First-principles data

LAK predicts that MoFe2B4 [Immm, no. 71] (remark: doubtful: the run may have ended in a false, metastable or unconverged electronic or spin state) has a density of states within about 0.2 eV of the Fermi energy of 0.515 states/eV per atom, a spin polarisation near the Fermi level of -13.78 % and a maximum spin magnetic moment on a single atom of 1.905 μB. r2SCAN predicts that Ag3ScF2Cl4 [I4/mmm, no. 139] has a harmonic mean of the directional hole effective masses of 2.149 m₀. PBE predicts that TaGe [Fm-3m, no. 225] has a theoretical band gap Eg of 0.0 eV. PBE+D3(BJ) gives TiMoS4 [P-6m2, no. 187] a mean atomic volume of 18 A^3/atom.